Calculated properties

According to HSE06, Ge-site W (W$_{Ge}$) in argutite (GeO$_{2}$) (net magnetization 1 μB (q = +1), 2 μB (q = 0)) (remark: such values missed their lab check) has an emission width at 0 K (hole capture at charge 0) of 0.63 eV.
According to r2SCAN+rVV10, a 1T-HfS$_{2}$-monolayer-supported Mg2 cluster (most favorable stacked or standing-up configuration) has a shortest Mg-Mg distance within the cluster of 2.98 Å, a shortest distance to a surface S atom of 2.43 Å, a net Bader charge on the cluster of 1.57 e, a net Hirshfeld spin moment on the cluster of 0.2 μB and an adhesion energy against the free cluster frozen in this shape (positive if bound) of 2.24 eV.
At the PBEsol ΔSCF on r2SCAN+rVV10 geometries level, a C atom (bonded to 4 F) of intact adsorbed CF4 on bare monoclinic ZrO2(-111) (coverage 0.75 per nm²) (remark: not checked against measurements; less sure, as electrons probably drifted into a level that the hole pulls down) shows a core-level C 1s binding-energy shift (relative to C bonded to 4 F in gaseous CF4) of -0.57 eV.
At the LDA on r2SCAN+rVV10 geometries level, a wurtzite Al$_{0.67}$Sc$_{0.33}$N(0001) capacitor with short-circuited Pt(111) electrodes (8 cation planes thick, ordered alloy with zigzag chains of the rarer cation, fcc Pt strained to fit the film, abrupt single-domain model, with Ta in place of the metal of the electrode's first plane at its top interface, at the top electrode) (remark: the same calculation in r2SCAN+rVV10 missed its lab check; an electrode reconstructed; includes any change in the interface's bonding) shows a change in the electron barrier on polarization switching (pointing away from the electrode minus toward it) of -0.89 eV.
At the HSE06-D3(BJ)//r2SCAN+rVV10 level, the reaction Si-H* + VOCl3 → Si-VOCl2* + HCl (ligand exchange on a hydrogen-ended surface) on Si(100)-(2×1)-H with singly H-terminated dimer atoms (slab model with a 1.18 nm² lateral cell) (remark: not checked against measurements; includes a rearrangement after desorption) shows an overall barrier (largest rise from any state to a later one, desorption included) of 1.25 eV.
According to DD-RSH-CAM, Ga-site Ir (Ir$_{Ga}$) in zinc-blende GaP in F-43m has a distance from the Ir atom to its nearest neighbour, P (charge -1) of 2.26 Å, a displacement of the Ir atom from the lattice site (charge -1) of 0.17 Å, a distance from the Ir atom to its nearest neighbour, P (charge -2) of 2.26 Å and a displacement of the Ir atom from the lattice site (charge -2) of 0.19 Å.
According to r2SCAN on r2SCAN+rVV10 geometries, a surface Co atom (bonded to 9 Co, and to Cl and Ta of the adsorbate; 0.1 Å above the adsorbate-free surface's top heavy atom; one of 2 alike) beside intact adsorbed TaCl5 on pristine Co(0001) (coverage = 1.19/nm2) has a Bader charge of Co (ground state) of 0.03 e, a Bader charge of Co (with the core hole, counting its charge) of -0.05 e, a local spin moment of Co (ground state) of 1.70 μB and a local spin moment of Co (with the core hole) of 0.42 μB.
At the r2SCAN level, Ga-site Nb (Nb$_{Ga}$) in zinc-blende GaAs (net magnetization 1 μB (q = +1), 2 μB (q = 0)) (remark: this method missed its lab check) shows a transition level above valence band (+1/0) of 0.13 eV and a transition level below conduction band (+1/0) of 0.83 eV.
According to r2SCAN + T-matrix and Boltzmann transport, Ba on Ga's site in β-Ga2O3 in C2/m (tetrahedral Ga site, charge -1, no free-carrier scattering, 1e20 defects/cm³, axes b < c < a) (remark: this method missed its lab check on dopants that give free carriers; the defect's scattering is probably a little low) has a lattice thermal conductivity at 300 K (along a) of 8.47 W/(m K), a lattice thermal conductivity at 300 K (along b) of 13.6 W/(m K) and a lattice thermal conductivity at 300 K (perpendicular to a and b) of 10.8 W/(m K).
At the HSE06 on r2SCAN geometries level, a Ga atom (bonded to 5 O; to 4 O without the defect; 2.54 Å from the defect) at interstitial H (charge -1; as a hydroxyl; nearest metals Zn at 2.5 Å, Ga at 2.5 Å, Zn at 2.6 Å, Ga at 2.7 Å and Zn at 2.8 Å) in amorphous phase of In-Ga-Zn-O with 1:1:2 cation stoichiometry (remark: such values missed their lab check; a learned potential made the glass; metals trap two of the electrons, and in HSE06 such forms are almost never as stable as charge +1; includes a lasting rearrangement of the glass) shows a quadrupole coupling C_Q of ⁷¹Ga of 9.4 MHz.
According to HSE06 ΔSCF on r2SCAN geometries, a Zn atom (with a share of the trapped electrons; neighbours O at 1.94 and 2.10 Å; H at 1.89 Å; nearest metal Zn at 2.47 Å; 1.53 Å from the defect) at an O vacancy holding one H (charge -1; as H on metal; the missing O was bonded to 1 In and 3 Zn; nearest metals Zn at 1.5 Å, Zn at 1.9 Å, In at 2.2 Å, Zn at 2.7 Å and Zn at 2.9 Å) in amorphous oxide of In and Zn in the atomic ratio 1:3 (remark: not checked against measurements; a learned potential made the glass; it may ionize in a larger cell; metals trap two of the electrons, and in HSE06 such forms are almost never as stable as charge +1; without the cell's charged background, about 0.2 eV higher per unit of positive charge) has a core-level Zn 2p binding-energy shift (relative to its element's mean in the defect-free film) of 0.19 eV.
At the r2SCAN ΔSCF on r2SCAN+rVV10 geometries level, an F atom (bonded to Ta, and to Ir of the surface; one of 2 alike) of intact adsorbed TaF5 on p(2×2)-O/Ir(111) (0.25 ML, fcc hollow) (coverage = 0.98/nm2) (remark: its lab check passed, but had no case like this; a bond of the surface opens) shows a core-level F 1s binding energy (from the Fermi level, calibrated to one measured line) of 683.61 eV.
According to HSE06, Pd on Hf's site in monoclinic HfO2 in P21/c (charge +1, spin 1/2, about C1 symmetry, nucleus: O with 3 Hf at 2.04 to 2.18 Å, 2.72 Å from the atom with the most spin) has an isotropic ¹⁷O hyperfine coupling a of -10.0 MHz, an axial ¹⁷O hyperfine coupling b (A∥ = a + 2b) of -9.05 MHz, a quadrupole coupling eQVzz/h of ¹⁷O of 1.42 MHz, a field-gradient asymmetry η of 0.87, a net spin on the atom (in its Voronoi cell) of 0.051 electrons and a net s spin on the atom (in its PAW sphere) of 0.002 electrons.
According to PBEsol on HSE06 geometries, the La–N complex (La$_{Zr}$–N$_{O}$) in ordered Hf$_{0.5}$Zr$_{0.5}$O$_{2}$ in Pc (polar orthorhombic phase, Hf and Zr in alternate (001) planes, charge +1, spin 1/2, on the O site with 2 Hf and 2 Zr at a mean 2.19 Å, about C1 symmetry, nucleus: O with 2 Hf at 2.15 to 2.36 Å and 2 Zr at 2.20 to 2.36 Å, 2.54 Å from the atom with the most spin) has an isotropic ¹⁷O hyperfine coupling a of -15.1 MHz, an axial ¹⁷O hyperfine coupling b (A∥ = a + 2b) of -8.34 MHz, a quadrupole coupling eQVzz/h of ¹⁷O of -0.47 MHz and a net spin on the atom (in its Voronoi cell) of 0.052 electrons.
At the B3LYP-D4/C-PCM level, the second TS of Si-N bond scission by the NH$_{2}$O⁻ ion in aqueous solution (Si(NHSiH$_{3}$)$_{3}$-NH$_{2}$ cluster model of silicon nitride) (3 further explicit waters, etchant at 1 mol/L, associative path; at this point: H transfer) shows a magnitude of the imaginary frequency of 625 cm-1.
According to ωB97X-D3(BJ), gaseous Cr(CO)5(NH3)⁺ (doublet, cation of: amminepentacarbonylchromium) has a shortest Cr-C distance (center to ligand) of 1.976 Å, a longest Cr-C distance (center to ligand) of 1.982 Å, a Cr-N distance of 2.172 Å, a smallest C-Cr-C angle of 85 degrees, a largest C-Cr-C angle of 180 degrees and a smallest C-Cr-N angle of 89 degrees.